Al5GaN6 (space group P31m), zinc substituting for aluminum (site 2 of 2), with 20% zinc by LDA → lattice constant a 5.376 Å, lattice constant c 5.084 Å, mean distance from the doped site to its 4 nearest neighbours 1.981 Å, change in volume per atom 2.023 %
GaP (gallium phosphide) (space group R-3m), (0001) facet, thickness t = 12.6 Å by LDA → mean distance to the nearest neighbour 2.301 Å, distance between the film's outermost nuclei 10.22 Å, shortest distance between two atoms 2.262 Å
GaAl2P3 (100) surface (space group Imm2), thickness t = 3.9 Å by WC → ionization energy 5.9 eV
MgCdCaO3 (space group C2/m) by LDA (remark: doubtful: it includes the strain energy of another functional's geometry) → formation energy -2.3 eV per atom
YAl2N3 (space group P-3m1) by HSE06@PBE → calculated widest gap near the Fermi level 1.840 eV, calculated gap between filled and empty levels 1.840 eV
ordered Mg0.75Zn0.25O (110) surface (space group P4/mmm), thickness t = 10.6 Å by HSEsol → calculated smallest direct gap 4.521 eV
Nb (niobium), (110)-cut slab, around 12 angstroms thick, outermost niobium swapped out for vanadium by PBE → magnetic moment 0.6 μB per atom
ordered Mg0.5Cd0.5Se (010) surface (space group Pmn21), thickness t = 8.5 Å by PBEsol+D3(BJ) → electron affinity 4.1 eV
rock-salt cesium chloride (space group Fm-3m), barium substituting for cesium, 1-in-16 replacement by r²SCAN+rVV10 (remark: doubtful: it includes the strain energy of another functional's geometry) → substitution energy 0.7 eV
ordered Ge0.75Si0.25 (space group P-3m1) by PBE → lattice constant a 4.013 Å, lattice constant c 13.16 Å
FeNi (space group R-3m), (11-20) surface, 7.6 Å film by PBE → mean distance to the nearest neighbour 2.425 Å, distance between the film's outermost nuclei 6.208 Å, shortest distance between two atoms 2.407 Å
InGa2Al2As5 (space group R3m), (11-20) surface, 4.1 Å film by PET-MAD-S 1.6 (machine-learned potential) → surface energy 0.6 J/m²